Computed values

| Compound | Symmetry | System | Theory | Result |
|---|---|---|---|---|
| La3ScO6 | R-3, No. 148 | - | r2SCAN+rVV10 | conduction-band density of states effective mass 0.73 mₑ; density of states effective mass of holes mdh 11.04 mₑ; smallest vertical gap to the next band up among states near the conduction band edge 0.12 eV; minimum directional electron effective mass 0.73 mₑ; heaviest principal electron mass 0.81 mₑ; energy separation between the CBM and the opposite-spin conduction band edge 0.00 eV |
| CaSn2O3 | Pnma | (010) surface | DFT (r2SCAN) | γ_surf 0.49 J/m² |